First-principles data

OFR2 gives trigonal TiNbAu (P-3m1) a mean density of states in a window of roughly ±0.2 eV centred on E_F of 0.686 states/eV per atom. r2SCAN meta-GGA predicts that rhombohedral Ga7N2P5 (R3m) has a volume per atom of 18 Å³/atom. GGA-PBEsol gives monoclinic ordered TiSi0.5Ge1.5 (Cm) a ΔH_f of -0.4 eV per atom. r2SCAN meta-GGA predicts that monoclinic TaSi4GeC4 (Cm) has a ⟨d⟩ from the Ta site to its 4 NNs of 2.150 angstrom. HSE06 hybrid DFT gives tetragonal Nb3Se2 (I4/mmm) a calculated energy gap of 0.0 eV. OFR2 predicts that CdSnPAs (R3m) has a volume per atom of 27 Å³/atom. EAM (force field) gives Ti2PtAg (P4/mmm) a C44 of 58.51 GPa, a ν (Hill average) of 0.384, a polycrystalline longitudinal elastic wave velocity v_l of 4.130 km s⁻¹, an aggregate shear-wave velocity V_S of 1.793 km s⁻¹ and an elastic Debye temperature θ_D of 235.6 K. GGA-PBEsol predicts that trigonal AgLi2LaP2 (P-3m1) has a volume per atom of 17 Å³/atom. MACE-MPA-0 (machine-learned potential) predicts that monoclinic BaSbO3 (C2/m) has a volume per atom of 16 Å³/atom. r2SCAN meta-GGA gives trigonal GaAlAsSb (P3m1) (-1.2% (0001) biaxial strain) an elastic strain energy of 3.622 meV atom⁻¹ and a ⟨σ_∥⟩ (tension positive) of -1.888 GPa. GGA-PBEsol predicts that rhombohedral SrMgSSe (R3m) has a volume per atom of 23 Å³/atom. Stillinger-Weber (force field) predicts that Zn4SSeTe2 (P-42m) has a G_H of 32.84 GPa, a Hill-averaged Young's modulus of 86.93 GPa, a C11 of 121.8 GPa, a C12 of 73.37 GPa, a C13 of 62.61 GPa and a C33 of 103.6 GPa.